1. self-trapped holes (a peroxide at charge +2) in amorphous In-Ga-Zn oxide (In:Ga:Zn = 1:1:2), on atoms within a few Å of an O site at the top of the valence band, originally bonded to Zn at 1.95 Å, Zn at 2.02 Å, In at 2.12 Å, In at 2.35 Å, Fermi level at the conduction band minimum, against the perfect film: HISS (remark: a learned potential made the glass; not checked against measurements, and a related check on crystals missed; one site in one model) formation energy (charge +2) 4.17 eV
2. substitutional nitrogen impurity (N_O) in an amorphous oxide of In and Ga in the atomic ratio 1:5, relative to half a molecule each of N2 and O2, electron chemical potential at the CBM, O site originally bonded to Ga at 1.84, 1.85 and 2.14 Å: DD-PBE0 (remark: a learned potential made the glass; not checked against measurements, and a related check on crystals missed; a single hole may be bound too weakly; one site in one model) formation energy (charge 0) 4.39 eV
3. Mo(CH3NCH2)(N(CH3)2) adsorbed on Mo/Si-terminated tetragonal MoSi2(110): rev-vdW-DF2 (remark: this method missed its lab check) formation energy (against Mo(s), CH4(g), NH3(g) and H2(g)) 2.70 eV
4. N-for-Si substitution near the SiO2/Si(001) interface, 1.4 Å into the Si from interface 2, at a site bonded to 4 Si, Fermi level at the VBM of Si, against N2 molecules and Si: HSE (remark: one site in one model; not checked against measurements) formation energy (charge +1) 0.58 eV, formation energy (charge 0) 0.75 eV, formation energy (charge -1) 1.68 eV
5. Al(CH3CH(CH2)CH3)Cp adsorbed on Al/Cu-terminated θ-CuAl2(101): optB88-vdW//rev-vdW-DF2 (remark: the same calculation in rev-vdW-DF2 missed its lab check) formation energy (against Al(s), CH4(g) and H2(g)) 7.09 eV
6. NH2NH* on CH2CHCH2-precovered Mo(321), 2.7 CH2CHCH2 nm⁻², A = 1.11 nm²: rev-vdW-DF2 (remark: this method missed its lab check on clean surfaces) formation energy (against NH3(g) and H2(g)) 0.28 eV, change in adsorption energy from the clean surface (positive if weaker) 0.63 eV
7. interstitial H near the Al2O3/Si(001) interface, 1.0 Å into the amorphous Al2O3 from interface 2, the lower (001) face of Si against Al2O3, bonded to 1 O at charge +1, bonded to 1 Si at charge -1, Fermi level at the VBM of Si, against H2 molecules: HISS (remark: one site in one model; its depth differs with its charge; not checked against measurements) formation energy (charge -1) 1.41 eV
8. CF3CO on N/Ir(111) at an N precoverage of 3.9 atoms/nm², A = 1.03 nm²: optB88-vdW//rev-vdW-DF2 (remark: the same calculation in rev-vdW-DF2 missed its lab check on clean surfaces) formation energy (against H2O(g), CH4(g), HF(g) and H2(g)) 3.82 eV, change in adsorption energy from the clean surface (positive if weaker) 0.33 eV